Computed values

| Formula | Symmetry | System | Theory | Remark | Result | lab value |
|---|---|---|---|---|---|---|
| monoclinic Ba2Sc2O5 | C2/m, No. 12 | - | DFT-PBEsol | - | formation energy -3.19 eV atom⁻¹ | - |
| tetragonal Sc2HfCu | P4/mmm, No. 123 | - | DFT-PBEsol | - | unit-cell parameter a 3.133 angstrom; c-axis lattice parameter 7.872 angstrom; density 7.133 g cm⁻³; mean distance to the closest neighbouring atom 2.878 angstrom | - |
| trigonal In6P3AsSb2 | P3m1, No. 156 | -1.5% uniaxial strain along [1-100] | PET-OMat-S (machine-learned potential) | - | wavenumber of the lowest-lying optical phonon at the Brillouin zone centre (negative if imaginary) 24.80 cm⁻¹ | - |
| orthorhombic VWCuPt | Pmmm, No. 47 | - | DFT-r2SCAN | - | density 14.81 g cm⁻³; mean distance to the closest neighbouring atom 2.616 angstrom; unit-cell parameter a 3.617 angstrom; cell length b 3.780 angstrom; c-axis lattice parameter 4.046 angstrom; average Cu-site bond length (12 nearest neighbors) 2.699 angstrom | - |
| AgMg3Zn2 | Amm2 | - | DFT-HSE06 | - | average volume per atom 18.2 Å3/atom | - |
| rhombohedral Pb3SnO6 | R-3, No. 148 | -1% uniaxial strain along [11-20] | DFT-r2SCAN | - | c-axis lattice parameter 14.21 angstrom; density 9.673 g cm⁻³; mean distance to the closest neighbouring atom 2.170 angstrom; shortest Sn–neighbor distance in the first coordination shell 2.066 angstrom; maximum first-shell bond length around tin 2.072 angstrom; ⟨ε_⊥⟩ 0.329 % | - |
| rhombohedral B5Bi2As2Sb | R3m, No. 160 | -1% biaxial strain in the (0001) plane | AM05 | - | theoretical minimum direct band gap 0.526 eV | - |
| tetragonal AgGa3As2Se2 | P-4m2, No. 115 | - | PET-OMAD-S (machine-learned potential) | - | bulk modulus K 61 GPa | - |
| TiB2 | I41/amd | - | DFT-r2SCAN | - | formation energy -1.10 eV atom⁻¹ | TiB2 (hexagonal, P6/mmm): formation enthalpy = -324.1 kJ/mol |
| trigonal Mg2Cd4S3Se3 | P3m1, No. 156 | +2% biaxial strain in the (0001) plane, other dimensions held | DFT-r2SCAN | without LO-TO splitting | ω_max(Γ) 351 cm⁻¹ | - |
| monoclinic YLu3C2F4 | Cm, No. 8 | - | DFT-r2SCAN | - | static dielectric constant 23.6 | - |
| BaS2 | I4/mcm | - | DFT (LDA) | - | formation energy -1.72 eV atom⁻¹ | - |